HSE06 on r2SCAN geometries predicts that a Zn atom (bonded to 5 O; 3.17 Å from the defect) at interstitial H (charge -1; as H on metal; nearest metals Ga at 1.6 Å, In at 1.9 Å, Zn at 2.7 Å, Zn at 3.0 Å and Ga at 3.2 Å) in amorphous In-Ga-Zn oxide (In:Ga:Zn = 2:1:3) (remark: such values missed their lab check; a learned potential made the glass; usually not the lowest form at this charge) has a ⁶⁷Zn quadrupole coupling constant (C_Q) of 10.2 MHz.